First-principles data

With PET-OMat-S (machine-learned potential), we obtain for Hf2IrAl3 (P63/mmc, hexagonal) an elastic constant C44 of 106.5 GPa, a Poisson's ratio (Hill average) of 0.250, a longitudinal speed of sound in a polycrystal of 5.049 km/s, a transverse speed of sound in a polycrystal of 2.916 km/s and an elastic Debye temperature of 376.4 K.

With r2SCAN, we obtain for Ga2AlAsTe3 (Cm, monoclinic) a volume of 29 Å³ per atom.

With HSE06, we obtain for the (010) surface of SrInSn4 (Immm) (7.0 Å film) a computed band gap of 0.0 eV.

Calculations on SbPS4 (C2221) with r2SCAN yield an energy of formation of -0.3 eV per atom.

With PBEsol, we obtain for neutral antisite Nb on the Ti sublattice in TiHf4NbC6 (P3m1, trigonal) (vs. pure elements, 48 atoms/cell) a defect formation energy of 0.1 eV.

Calculations on the neutral Bi vacancy in CuSnBiSe3 (P21/m, monoclinic) (24-atom supercell) with HSE06 yield a computed widest gap near the Fermi level of 0.647 eV and a computed gap between filled and empty levels of 0.000 eV.

With PBEsol, we obtain for a (10-10)-oriented surface of Hf2AlC MAX phase (P63/mmc, hexagonal) (d_slab = 14.0 Å) a density of states within about 0.2 eV of the Fermi level of 0.461 states/eV per atom.

With r2SCAN, we obtain for Na3LiO4 (Cm, monoclinic) a volume of 13 Å³ per atom.

With r2SCAN, we obtain for the (100) surface of V6Mo (C2/m) (13.3 Å film) a density of states within about 0.2 eV of the Fermi level of 1.371 states/eV per atom.

With PBEsol, we obtain for BaYZn2Ge2 (P-3m1) a bulk modulus of 63 GPa.

With r2SCAN, we obtain for In-site Ga (site 1 of 2) in Sc12In3Sn (P4/mmm, tetragonal) (1/6 substitution) a lattice constant a of 4.506 Å, a lattice constant c of 18.00 Å, a mean distance from the doped site to its 12 nearest neighbours of 3.137 Å and a change in volume per atom of -1.204 %.

With rVV10, we obtain for germanium(II) fluoride (P212121, orthorhombic) a computed widest gap near the Fermi level of 4.055 eV and a computed gap between filled and empty levels of 4.055 eV.

Calculations on Mo substituting for Ta in Mg2TaN3 (C2/m) (1 in 6) with DD-RSH-CAM yield a computed gap between filled and empty levels of 1.366 eV and a net spin moment of the cell of 1 μB.

With PBEsol, we obtain for the (11-20) surface of BeCd2ZnS4 (R3m) (7.7 Å film) a surface energy of 0.3 J/m².

With PBEsol, we obtain for Al-site Hg (8-fold site) in MnIr2Al3 (P4/mmm, tetragonal) (1/12 substitution) a density of states within about 0.4 eV of the Fermi level of 0.464 states/eV per atom, a spin polarisation near the Fermi level of -52.26 %, a net spin moment of the cell of 6.824 μB and a largest spin moment on one atom of 1.775 μB.

With HSE06, we obtain for gallium(III) phosphide (P42/mnm, tetragonal) a computed band gap of 1.9 eV. Experimentally, GaP (zinc blende, F-43m) has a band gap of 2.26 eV (indirect).

With PBEsol, we obtain for a (11-20)-oriented surface of UHg2 (P6/mmm, hexagonal) (d_slab = 7.6 Å) a work function of 4.0 eV.

With r2SCAN, we obtain for Zr-site Hf in a sheet of ZrSe2I2 (25% Hf doping) an electron affinity of 4.4 eV.

Calculations on the (11-20) surface of MgZn2O3 (P-3m1) (9.0 Å film) with PBEsol yield a surface energy of 1.8 J/m².

With PBEsol, we obtain for a (100)-oriented surface of CaCu9Cd2 (P4/mbm, tetragonal) (d_slab = 4.1 Å) a density of states within about 0.2 eV of the Fermi level of 0.424 states/eV per atom.

Calculations on the neutral Pt vacancy (8-fold site) in Nb4Pt5Ge5 (C2, monoclinic) (vs. pure elements, 28 atoms/cell) with revTPSS (remark: doubtful: it includes the strain energy of another functional's geometry) yield a defect formation energy of 2.5 eV.

With r2SCAN, we obtain for O-site S (4-fold site) in calcium metagermanate perovskite (Pnma, orthorhombic) (1/24 substitution) a computed widest gap near the Fermi level of 2.208 eV and a computed gap between filled and empty levels of 2.208 eV.

With WC, we obtain for neutral antisite Cr on the Ti sublattice in AgCrTiS4 (P2/m, monoclinic) (vs. pure elements, 28 atoms/cell) (remark: doubtful: it includes the strain energy of another functional's geometry) a defect formation energy of 2.4 eV.

With MACE-MPA-0 (machine-learned potential), we obtain for the (10-11) surface of Co3Ge2 (R-3m) (4.2 Å film) a surface energy of 1.4 J/m².

With EV93, we obtain for a slab model of the (001) surface of Ba2CuP2O8 (with a thickness of about 13 Å) (remark: not the ground state) a largest spin moment on one atom of 0.627 μB.

With MACE-MPA-0 (machine-learned potential), we obtain for a (110)-oriented surface of MgRh2Si (Fm-3m, cubic) (d_slab = 8.4 Å) a surface energy of 1.4 J/m².

With HISS, we obtain for a (110)-oriented surface of Rh3Pd (P4/mmm, tetragonal) (d_slab = 7.6 Å) (remark: doubtful: it includes the strain energy of another functional's geometry) a surface energy of 2.4 J/m².

With r2SCAN, we obtain for Sr2Cu4ZnSi3 (C222) a density of states within about 0.4 eV of the Fermi level of 0.378 states/eV per atom.

Calculations on SrLaCo (Cmcm, orthorhombic) with r2SCAN yield a volume of 34 Å³ per atom.

With PBEsol, we obtain for a (100)-oriented surface of Ag8In3 (C2/m, monoclinic) (d_slab = 4.5 Å) a density of states within about 0.2 eV of the Fermi level of 0.429 states/eV per atom.

With PBEsol, we obtain for Cd substituting for Co (site 1 of 2) in YCo3O6 (C2/m) (1 in 9) a substitution energy of 2.3 eV.

Calculations on neutral antisite Zr on the S sublattice (5-fold site) in Sc6ZrS8 (Fm-3m, cubic) (30-atom supercell) with r2SCAN+SOC yield a density of states within about 0.4 eV of the Fermi level of 0.503 states/eV per atom.